Mg5Se4Te (I4/m)
functional: GW (G₀W₀@r2SCAN)
computed direct band gap: 3.050 eV

CH3SiNO (Pnma), at 4 gigapascals
functional: evGW0@r2SCAN
computed direct band gap: 8.950 eV

HgSiS (P3m1)
functional: rev-vdW-DF2
computed direct band gap: 1.197 eV

KNaCu2TeSe (P-3m1), sheared by +5.4% between the [11-20] and [1-100] axes
functional: HSEsol
computed direct band gap: 0.531 eV

CSe2 (P42/mnm), at 1.5 gigapascals
functional: HSE06+D3
computed direct band gap: 2.684 eV

Ba2HfSe4 (P21/m), sheared by +2.25% between the [100] and [010] axes
functional: HSE06
computed direct band gap: 3.002 eV
E(ε) − E(0): 0.039 meV per atom
τ: 0.022 GPa

C9H3Cl2NO2S (C2/c), at 4.5 gigapascals
functional: rVV10
computed direct band gap: 2.473 eV

rhombohedral AgBiSe2
functional: MGGAC
computed direct band gap: 1.569 eV

Sc2O3 (R3m)
functional: TPSS
computed direct band gap: 3.856 eV
experimental value: Sc2O3 (Ia-3): band gap = 6.0 eV (approximate)

CaWSe4 (I41/a)
functional: GW (G₀W₀@r2SCAN)
computed direct band gap: 1.468 eV
median optical transition energy: 4.324 eV

CsLi3Ta4S12 (Im-3)
functional: HSE06
computed direct band gap: 0.671 eV
median optical transition energy: 1.808 eV

TiMo3S4Se4 (P3m1)
functional: HISS
computed direct band gap: 1.664 eV